Calculated properties

formula & symmetry & theory & result \\
\hline
YInSTe & R3m & DFT-PBEsol & cell volume per atom 29 Å^3/atom \\
Nb$_8$Ir & I4/mmm & SCAN+rVV10 & N(E) within ~0.2 eV of E$_F$ 0.817 states/eV per atom \\